YSiGeTaO8 (space group I-4, tetragonal) | r2SCAN meta-GGA (remark: doubtful: it includes the strain energy of another functional's geometry) | energy of mixing from YGe2TaO8 and YSi2TaO8 in the I-4 structure: -3.152 meV/atom